Calculated properties

crystal	case	method	remark	result
(2×2)-O_hcp/Ru(0001) at θ_O = 0.25	surface Ru atom (bonded to H, O and 9 Ru, and to As of the adsorbate; 1.0 Å below the adsorbate-free surface's top heavy atom; one of 2 alike) beside reacted AsH3 (split into As (on Ru) and 3 × H (on Ru)), 0.99 nm⁻² coverage	r²SCAN ΔSCF on r²SCAN+rVV10 geometries	its lab check passed, but had no case like this; other products may be lower	Ru 3d5/2 core-electron binding energy (CEBE) from EF on a scale anchored to one measured line 280.06 eV; ruthenium 3d5/2 core-electron binding energy shift (ΔCEBE) from the same level in the substrate 0.06 eV; initial-state term of ΔEB(Ru 3d5/2) relative to the substrate line 0.09 eV; relaxation contribution to the Ru 3d5/2 chemical shift with respect to the substrate peak -0.03 eV
pristine RuAl(110)	surface Ru atom (bonded to 2 H, 6 Al and 4 Ru; 0.1 Å above the adsorbate-free surface's top heavy atom; one of 3 alike) beside reacted trisilylamine (split into H4NSi3 (on Al and Ru) and 5 × H (on Ru)), 1.00 nm⁻² coverage	PBEsol ΔSCF on r²SCAN+rVV10 geometries	its lab check passed, but had no case like this; its calibration, in a metal, may not carry over; other products may be lower	Ru 3d5/2 core-electron binding energy (CEBE) from EF on a scale anchored to one measured line 278.72 eV